r2SCAN+D4 predicts that AuIF<sub>8</sub> (P-1) has an E<sub>f</sub> of -1.44 eV per atom.
r2SCAN+rVV10 gives lead hydroxide (Pb(OH)<sub>2</sub>) (P31m) an E<sub>f</sub> of -1.07 eV per atom. Experiment gives Pb(OH)2 (phase not stated) a formation enthalpy of -515.9 kJ/mol (298 K, precipitated).
DFT-r2SCAN predicts that WBeSi (Cmcm) has an E<sub>f</sub> of -0.06 eV per atom.
DFT-HSE06 gives Na2LiAsS4 (I-42m) an E<sub>f</sub> of -0.82 eV per atom.
DFT-r2SCAN predicts that Nb3Rh (Pm-3n) has an E<sub>f</sub> of -0.32 eV per atom.
DFT-PBE predicts that fluorite-type lead dioxide has an E<sub>f</sub> of -0.68 eV per atom. Experiment gives PbO2 (P42/mnm) a formation enthalpy of -276.65 kJ/mol (298 K).
r2SCAN+U predicts that Li<sub>2</sub>Ni<sub>3</sub>TeO<sub>8</sub> (C2/m) has an E<sub>f</sub> of -1.44 eV per atom.
r2SCAN+rVV10 predicts that MnSI (Pmmn) has an E<sub>f</sub> of -0.75 eV per atom.
DFT-PBE gives NaCuO (I4/mmm) an E<sub>f</sub> of -0.99 eV per atom.
DFT-r2SCAN gives KAlWO<sub>5</sub> (P-3m1) an E<sub>f</sub> of -2.58 eV per atom.
DFT-r2SCAN predicts that hcp zinc (P6<sub>3</sub>/mmc) has an E<sub>f</sub> of 0.00 eV per atom.
DFT-r2SCAN predicts that Y<sub>2</sub>Tc<sub>2</sub>O<sub>7</sub> (Fd-3m) has an E<sub>f</sub> of -2.75 eV per atom.
DFT-r2SCAN gives monocalcium aluminate (CaAl<sub>2</sub>O<sub>4</sub>) (C2/c) an E<sub>f</sub> of -3.29 eV per atom. In experiments on CaAl2O4 (orthorhombic), the formation enthalpy is -2326 kJ/mol.
r2SCAN+U predicts that Cr<sub>2</sub>V<sub>7</sub>O<sub>10</sub> (P-1) has an E<sub>f</sub> of -2.17 eV per atom.
DFT-r2SCAN gives Cs<sub>5</sub>PdP<sub>2</sub> (Cmcm) an E<sub>f</sub> of -0.36 eV per atom.
DFT-r2SCAN predicts that Ca<sub>3</sub>LaSbTe<sub>3</sub> (P4/mmm) has an E<sub>f</sub> of -1.77 eV per atom.